Simulation summary

| formula | symmetry | case | method | γ_surf [J/m2] |
|---|---|---|---|---|
| La3Al | Pm-3m | (211) surface | DFT-r2SCAN | 0.9 |